Y5Te3 [P63/mcm]; r²SCAN+rVV10; electrons per atom (filled shells, Y 4d) 2.4; band centre from the Fermi level (filled shells, Y 4d) -2.21 eV; electrons per atom (filled shells, Te 5s) 1.6; band centre from the Fermi level (filled shells, Te 5s) -13.01 eV; electrons per atom (filled shells, Te 5p) 4.3; band centre from the Fermi level (filled shells, Te 5p) -4.82 eV
AlNi2La [Pmmn]; r2SCAN; electrons per atom (filled shells, La 5d) 2.2; band centre from the Fermi level (filled shells, La 5d) -2.49 eV; electrons per atom (filled shells, La 4f) 0.2; band centre from the Fermi level (filled shells, La 4f) -1.81 eV; electrons per atom (filled shells, Ni 3d) 8.9; band centre from the Fermi level (filled shells, Ni 3d) -2.01 eV
CuLaGe [P-6m2]; r2SCAN; electrons per atom (filled shells, Ge 4s) 1.4; band centre from the Fermi level (filled shells, Ge 4s) -8.46 eV; electrons per atom (filled shells, Ge 4p) 3.3; band centre from the Fermi level (filled shells, Ge 4p) -2.16 eV
MoTe4Br [P-1]; r²SCAN+rVV10; electrons per atom (filled shells, Mo 4d) 5.4; band centre from the valence band top (filled shells, Mo 4d) -2.34 eV; electrons per atom (filled shells, Te 5s) 1.9; band centre from the valence band top (filled shells, Te 5s) -11.11 eV; electrons per atom (filled shells, Te 5p) 3.9; band centre from the valence band top (filled shells, Te 5p) -2.98 eV